DFT results

- Ca3MnN3 (C2/m): HSE06 calculated smallest direct gap 0.17 eV
- Cd2Sn3O8 (P4332): HSE06 calculated smallest direct gap 3.14 eV, calculated fundamental gap including spin–orbit effects 3.13 eV, crystallographic density D_x 6.32 g/cc, energy relative to competing phases 31 meV/atom
- ZnGa2TeSe3 (P1): HSE06 calculated smallest direct gap 2.19 eV, calculated fundamental gap including spin–orbit effects 2.06 eV
- AlRhO3 (R-3): HSE06 calculated smallest direct gap 3.49 eV
- LuV6S8 (P-3m1): HSE06 calculated smallest direct gap 0.15 eV
- LiBaSb (P63/mmc): HSE06 calculated smallest direct gap 1.46 eV, calculated fundamental gap including spin–orbit effects 1.08 eV
- B25C6N25 (Imm2): HSE06 calculated smallest direct gap 2.76 eV
- BeSiAs2 (Pca21): HSE06 calculated smallest direct gap 1.72 eV
- Cu2MgTiO4 (P2/c): HSE06 calculated smallest direct gap 2.71 eV
- CuAlTeS (Pmc21): HSE06 calculated smallest direct gap 1.10 eV
- grossular (Ca3Al2Si3O12): HSE06 calculated smallest direct gap 7.06 eV, crystallographic density D_x 3.60 g/cc, energy relative to competing phases -7 meV/atom [experimental value: density 3.594 g/cm³ (grossularite, printed as specific gravity)]
- perovskite CaTiO3 (Pnma): HSE06 calculated smallest direct gap 3.92 eV [experimental value: smallest direct gap 3.5 eV (orthorhombic perovskite, Gamma-Gamma, approximate)]